DFT results

optB86b-vdW run on Ba15O14 [R-3m] finished: total magnetic moment per atom = 0.00 Bohr magnetons per atom
DFT-r2SCAN run on Ba5In2Se8 [Fmm2] finished: total magnetic moment per atom = 0.00 Bohr magnetons per atom
DFT-r2SCAN run on Cd4Se3S [I-42m] finished: total magnetic moment per atom = 0.00 Bohr magnetons per atom
r²SCAN+rVV10 run on Mg3(BO3)F3 [P63/m] finished: total magnetic moment per atom = 0.00 Bohr magnetons per atom
r²SCAN+rVV10 run on Ba2ZnSe3 [Pnma] finished: total magnetic moment per atom = 0.00 Bohr magnetons per atom
DFT-r2SCAN run on Co3PtBe4 [P4/mmm] finished: total magnetic moment per atom = 0.00 Bohr magnetons per atom
DFT (LDA) run on Lu4NiN3 [P4mm] finished: total magnetic moment per atom = 0.00 Bohr magnetons per atom
DFT-r2SCAN run on Ti3Sn11O7 [P21] finished: total magnetic moment per atom = 0.00 Bohr magnetons per atom
DFT-r2SCAN run on SrC2 [Cmce] finished: total magnetic moment per atom = 0.00 Bohr magnetons per atom
DFT-r2SCAN run on Y2SnS4 [R-3m] finished: total magnetic moment per atom = 0.00 Bohr magnetons per atom
r²SCAN+rVV10 run on SrSbO2I [Cmcm] finished: total magnetic moment per atom = 0.00 Bohr magnetons per atom
r²SCAN+U run on MoBO3 [Cmcm] finished: total magnetic moment per atom = 0.00 Bohr magnetons per atom
DFT-PBEsol run on Ta3In5Pb2Bi5 [P4/nmm] finished: total magnetic moment per atom = 0.00 Bohr magnetons per atom
DFT-r2SCAN run on MoNCl [Pmmn] finished: total magnetic moment per atom = 0.00 Bohr magnetons per atom
DFT-HSE06 run on MnPt3O8 [Pmc2_1] (remark: the magnetic order is undecided) finished: total magnetic moment per atom = 0.00 Bohr magnetons per atom
DFT-r2SCAN run on RbZnIn2P3 [P4_2/mmc] finished: total magnetic moment per atom = 0.00 Bohr magnetons per atom
DFT-r2SCAN run on CdInGaGeN4 [Pc] finished: total magnetic moment per atom = 0.00 Bohr magnetons per atom
r²SCAN+rVV10 run on LiCu4B9C12N9I5 [P1] finished: total magnetic moment per atom = 0.00 Bohr magnetons per atom
DFT-r2SCAN run on Pt3In2Se2 [R-3m] finished: total magnetic moment per atom = 0.00 Bohr magnetons per atom
r²SCAN+rVV10 run on Li2UP2 [P-3m1] (remark: the magnetic order is undecided) finished: total magnetic moment per atom = 0.40 Bohr magnetons per atom
r²SCAN+U run on Na2Ni5O10 [C2/m] (remark: the magnetic order is undecided) finished: total magnetic moment per atom = 0.12 Bohr magnetons per atom
DFT-r2SCAN run on HfNb2Sn [P4_2/mmc] finished: total magnetic moment per atom = 0.00 Bohr magnetons per atom
r²SCAN+rVV10 run on cristobalite-like GeSe2 [I-42d] finished: total magnetic moment per atom = 0.00 Bohr magnetons per atom
DFT-r2SCAN run on LiCuSb2Te4 [R3m] finished: total magnetic moment per atom = 0.00 Bohr magnetons per atom